Compound  Symmetry  System  Functional  Remark  Result
N2S3Cl2  P21  sheet, 3 layers  vdW-DF-cx  doubtful  electron affinity 4.4 eV
Y3Au2Ga  P4/mmm, No. 123  (1 1 0) surface plane, 7.5 Å thick  r2SCAN  -  mean distance to the nearest neighbour 3.021 Å; distance between the film's outermost nuclei 5.172 Å; shortest distance between two atoms 2.899 Å
ZnInGeAs3  Cm, No. 8  (0 1 0) surface plane, 8.2 Å thick  PBEsol  -  electron affinity 4.4 eV
Nb6WC2N5  P1, No. 1  neutral N vacancy (site 3 of 5), 28-site supercell, all Δμ = 0 relative to the elemental phases  PBEsol  -  formation energy 4.2 eV